First-principles data

Crystal & System & Functional & Remark & d_Rh-H [Å] & Smallest bond length d(Rh–Rh) [Å] & Rh-Rh bond length (max) [Å] & Bond length between surface Rh and adsorbate C [Å] \\
\hline
bare Rh(111) & surface Rh atom (bonded to H and 9 Rh, and to C of the adsorbate; 0.1 Å above the adsorbate-free surface's top heavy atom) beside the adsorbed product of the step NMe2* → MeN=CH2* + H* (earlier: NMe2 is adsorbed alone), coverage 1.01 per nm² & r2SCAN+rVV10 & the product may have lower forms & 1.79 & 2.69 & 2.78 & 2.06 \\